Calculated properties

Calculations on Ti$_2$Mo$_2$Rh (I4/mmm, No. 139) with DFT (r2SCAN) yield a CIELAB lightness of 82, a CIE 1976 a* coordinate of -1, a color parameter b* of 2 and a metric chroma C*$_{ab}$ of 3.

With DFT (r2SCAN), we obtain for Ni$_4$Rh (I4/m, No. 87) a CIELAB lightness of 86, a CIE 1976 a* coordinate of 2, a color parameter b* of -1 and a metric chroma C*$_{ab}$ of 2.

With r²SCAN+rVV10, we obtain for Ac$_2$GeTe (R$\bar{3}$m, No. 166) a CIELAB lightness of 60, a CIE 1976 a* coordinate of 4, a color parameter b* of -7 and a metric chroma C*$_{ab}$ of 8.

With DFT (r2SCAN), we obtain for NaBiSn$_2$S$_4$ (Fmm2, No. 42) a CIELAB lightness of 72, a CIE 1976 a* coordinate of 0.00, a color parameter b* of -3 and a metric chroma C*$_{ab}$ of 3.

With DFT (r2SCAN), we obtain for BaAl$_2$Sn$_2$ (P4/nmm, No. 129) a CIELAB lightness of 80, a CIE 1976 a* coordinate of -1, a color parameter b* of -4 and a metric chroma C*$_{ab}$ of 4.

Calculations on La2Y2S3 (C2/m) with r²SCAN+rVV10 yield a CIELAB lightness of 75, a CIE 1976 a* coordinate of 5, a color parameter b* of 20 and a metric chroma C*$_{ab}$ of 21.

With DFT (r2SCAN), we obtain for TaV$_3$Mn$_4$ (Pmmm, No. 47) a CIELAB lightness of 75, a CIE 1976 a* coordinate of 1, a color parameter b* of -1 and a metric chroma C*$_{ab}$ of 2.

Calculations on DyAsS (Pnma, No. 62) with DFT (r2SCAN) yield a CIELAB lightness of 73, a CIE 1976 a* coordinate of 1, a color parameter b* of 10 and a metric chroma C*$_{ab}$ of 10.